Calculated properties

Compound  System  Method  Result
oxidative addition reaction Ru(CO)<sub>4</sub> + CH<sub>4</sub> → RuH(CH<sub>3</sub>)(CO)<sub>4</sub> in the gas phase  -  ωB97X-D3(BJ)  d(C–H) of the broken bond in the product 2.63 angstrom; C-H Mayer BO (cleaved bond, product) 0.00; new Ru–C bond length in the product 2.18 angstrom; MBO(Ru–C) for the new bond in the product 0.82; new Ru–H bond length in the product 1.63 angstrom; MBO(Ru–H) for the new bond in the product 0.82
the reactant complex of the gas-phase abstraction Pt(MeCp)(CH3)3 + OH → Pt(cyclo[C(CH2)CHCHCHCH])(CH3)3 + H2O  doublet  ωB97X-D3(BJ)  distance between the C and H atoms whose bond is broken in the reaction 1.10 angstrom; Mayer bond order of the C–H bond broken in the reaction 0.96; O-H bond distance (bond that forms during the reaction) 2.74 angstrom; Mayer bond index of the O-H bond that the reaction creates 0.00
gaseous SiBr(CH3)3  -  PBE0-D3(BJ)  carbon-hydrogen bond length 1.09 angstrom; silicon-carbon bond length 1.86 angstrom; silicon-bromine bond length 2.25 angstrom
gas-phase abstraction Pt(CH3)3Cp + OH → Pt(CH2)(CH3)2Cp + H2O  -  ωB97X-D3(BJ)  r(C–H) of the reacting bond in the first reactant 1.10 angstrom; C–H Mayer bond order in the first reactant (reacting bond) 0.94; Hirshfeld stockholder charge of the first reactant's platinum atom 0.49 e; Hirshfeld (stockholder) charge on the carbon atom at the site of reaction in the first reactant -0.22 e
gaseous (CH3)3CNH2  -  PBE0-D3(BJ)  carbon-hydrogen bond length 1.09 angstrom; smallest C-C internuclear separation 1.520 angstrom; longest C–C bond distance 1.53 angstrom; carbon-nitrogen bond length 1.46 angstrom; nitrogen-hydrogen bond length 1.01 angstrom
gaseous CH3CH2I  -  PBE0-D3(BJ)  carbon-hydrogen bond length 1.09 angstrom; C-C distance 1.51 Å; carbon-iodine bond length 2.15 angstrom
SiH(CH<sub>2</sub>)(CH<sub>3</sub>)<sub>2</sub> + H<sub>2</sub>O abstraction channel of the gas-phase SiH(CH<sub>3</sub>)<sub>3</sub> + OH reaction  -  ωB97X-D3(BJ)  r(C–H) of the reacting bond in the first reactant 1.10 angstrom; C–H Mayer bond order in the first reactant (reacting bond) 0.93; Hirshfeld (stockholder) charge on the carbon atom at the site of reaction in the first reactant -0.24 e
reactant complex of the gas-phase reaction Ru(C2H5)Cp(CO)2 + Si(O)(OSiH3)3 → Ru(C2H4)Cp(CO)2 + Si(OH)(OSiH3)3  doublet; second reactant: a molecular model of a non-bridging oxygen, which is an Si-O radical; surface modeled: silica  ωB97X-D3(BJ)  distance between the C and H atoms whose bond is broken in the reaction 1.10 angstrom; Mayer bond order of the C–H bond broken in the reaction 0.97; O-H bond distance (bond that forms during the reaction) 5.23 angstrom; Mayer bond index of the O-H bond that the reaction creates 0.00
the gas-phase abstraction Ru(EtCp)(dmpd) + OH → Ru(cyclo[C(CH2CH2)CHCHCHCH])(dmpd) + H2O  dmpd: 2,4-dimethylpentadienyl  ωB97X-D3(BJ)  r(C–H) of the reacting bond in the first reactant 1.10 angstrom; C–H Mayer bond order in the first reactant (reacting bond) 0.97; Hirshfeld stockholder charge of the first reactant's ruthenium atom 0.34 e; Hirshfeld (stockholder) charge on the carbon atom at the site of reaction in the first reactant -0.12 e
reactant adduct of the vapor-phase abstraction step Ga(CH<sub>3</sub>)<sub>3</sub> + CH<sub>3</sub> → Ga(CH<sub>2</sub>)(CH<sub>3</sub>)<sub>2</sub> + CH<sub>4</sub>  S = 1/2  ωB97X-D3(BJ)  distance between the C and H atoms whose bond is broken in the reaction 1.10 angstrom; Mayer bond order of the C–H bond broken in the reaction 0.95; C-H bond distance (bond that forms during the reaction) 3.43 angstrom; Mayer bond index of the C-H bond that the reaction creates 0.00
reactant complex of the gas-phase abstraction Ta((CH3)3CN)(N(CH3)2)3 + H → Ta((CH3)3CN)(CH3NCH2)(N(CH3)2)2 + H2  S = 1/2  ωB97X-D3(BJ)  distance between the C and H atoms whose bond is broken in the reaction 1.10 angstrom; Mayer bond order of the C–H bond broken in the reaction 0.94; internuclear distance R(H–H) of the bond created by the reaction 2.83 angstrom; Mayer bond index for the H-H bond formed by the reaction 0.00
transition state of the gas-phase abstraction Ru(acac)2(CO)2 + H → Ru(CH3C(O)CHC(CH2)O)(acac)(CO)2 + H2  doublet path; acac: acetylacetonate  ωB97X-D3(BJ)  r_C–H (breaking bond) 1.32 angstrom; MBO(C–H) for the breaking bond 0.51; hydrogen–hydrogen separation in the developing bond 0.96 angstrom; Mayer bond order of the forming H-H bond 0.49